Calculated properties

We ran r2SCAN with spin–orbit coupling on PtS2 (P21/c, No. 14) and found that its SOC-induced valence-band spin splitting is 0.00 meV, its valence-band spin-splitting constant is 0.00 eV Å, its conduction-band spin splitting Δc is 0.00 meV and its spin-splitting coefficient αCB is 0.00 eV Å.